DFT results

## Na2LiF3 (sodium lithium fluoride) in No. 164, +2% biaxial strain parallel to (0001), zero out-of-plane strain
GW (G0W0 from PBE) results
calculated E_gap: 10.55 eV

## STO in No. 194, (0001) plane strained biaxially by +1.2%
PBE0 results
calculated E_gap: 4.03 eV
measured: unstrained SrTiO3 (perovskite): band gap = 3.2 eV (approximate value)

## ordered Sn0.125Si0.875C in No. 156, +1.6% biaxial strain parallel to (0001), zero out-of-plane strain
revPBE+D3(BJ) results
calculated E_gap: 1.13 eV

## Bi2TaNbO8 (bismuth tantalum niobium oxide) in No. 6
PBE0@PBE results
calculated E_gap: 4.15 eV